Computed values

In at the Σ13 (31$\bar{4}$0)[0001] STGB in hcp Ru, solute on the Ru site 2.2 Å away from the interface plane, boundary area of 0.83 nm² per solute atom by r2SCAN (remark: this method missed its lab check) -> segregation energy from a substitutional site in bulk Ru (negative if bound) -0.72 eV
Zn at the Ru(0001)/Ta-terminated WC-type TaN(0001) coincidence interface, 1.01 nm² of interface per solute atom, surface cell ratio 16:13, relative rotation 13.9°, residual TaN strain 2.2% / 2.2% by RPBE (remark: not checked against measurements; an idealized interface, with no sites tried inside the TaN) -> segregation energy from a substitutional site in bulk Ru (negative if bound) (most stable site) -0.49 eV
interfacial Ti in the Ru(0001)/two-layer graphene coincidence supercell, substitution at the most open Ru site, coverage one solute per 0.82 nm², 13:16 surface-cell coincidence, twist 13.9°, graphene strained -1%/-1% by r²SCAN+rVV10 (remark: not checked against measurements; an idealized interface, with no sites tried inside the graphene) -> segregation energy from a substitutional site in bulk Ru (negative if bound) -0.96 eV
Ag at the coincidence interface of Ru(0001) with Ti(0001), substituting for Ru 1.0 Å from the interface plane, one solute atom per 1.01 nm², matched at 16:13 surface cells, rotated by 13.9°, Ti strained by 2.2% and 2.2% by r2SCAN (remark: not checked against measurements; an idealized interface, with no sites tried inside the Ti; a lower structure may exist) -> segregation energy from a substitutional site in bulk Ru (negative if bound) -0.68 eV
Mg solute at the Ru(0001)∥bcc-Ta(110) CSL interface, one solute per 0.76 nm² of interface, lattice-matched at 6:5 surface cells with a 19.5° twist, mismatch strain of 0.2% and -1.8% taken up by Ta by r2SCAN (remark: not checked against measurements; an idealized interface, with no sites tried inside the Ta) -> segregation energy from a substitutional site in bulk Ru (negative if bound) (most stable site) -0.36 eV
Ag at the Ru/TiN coincidence phase boundary, (0001) plane of Ru against the N-terminated (111) plane of TiN, 1.01 nm² of interface per solute atom, surface cell ratio 16:13, relative rotation 13.9°, residual TiN strain 0.3% / 0.3% by r2SCAN (remark: not checked against measurements; an idealized interface, with no sites tried inside the TiN) -> segregation energy from a substitutional site in bulk Ru (negative if bound) (most stable site) -0.89 eV
Ga at the coincidence-site interface formed by Ru(0001) and low (α) quartz SiO$_2$(0001) with O termination, lowest-energy interstitial site, 1 solute per 0.82 nm², 13:4 surface-cell coincidence, twist 13.9°, SiO$_2$ strain -0.9% and -0.9% by r2SCAN (remark: not checked against measurements; an idealized interface, with no sites tried inside the SiO2) -> segregation energy from a substitutional site in bulk Ru (negative if bound) -1.14 eV
V at the Ru(0001)/β-Si$_3$N$_4$(0001) coincidence interface, 1.58 nm² of interface per solute atom, surface cell ratio 25:3, relative rotation 30°, residual Si$_3$N$_4$ strain 2.6% / 2.6% by RPBE (remark: not checked against measurements; an idealized interface, with no sites tried inside the Si3N4) -> segregation energy from a substitutional site in bulk Ru (negative if bound) (most stable site) -0.58 eV